1. PbGe7 (space group P-4m2, #115): rMS-RPBEl V/N 25.6 Å³/atom
2. Ba2Ga (space group I4/mmm): vdW-DF2 density of states within about 0.2 eV of the Fermi energy 0.808 states/eV per atom, mean magnitude of the group velocity on the Fermi surface 4.395 10⁵ m/s
3. Zr3Ge3N8 (space group R-3m, #166): r2SCAN formation enthalpy -0.71 eV/atom
4. ZnCd3O4 (space group Pm-3m): LDA density of states within about 0.4 eV of the Fermi energy 0.201 states/eV per atom
5. VMoSi2Ge2 (space group Cm, #8): HSE12 V/N 13.6 Å³/atom
6. rhombohedral Bi2Se3 (space group R-3m, #166), -1.2% strain applied along the [11-20] axis: sX-LDA calculated bandgap energy 0.65 eV [observed: unstrained Bi2Se3 (tetradymite, R-3m): band gap 0.27 eV (298 K)]
7. Mg2SnTe3 (space group P-3m1, #164): PBEsol incompressibility 48 GPa
8. K2TiTeO6 (space group Fm-3m, #225): HSE06 calculated bandgap energy 2.95 eV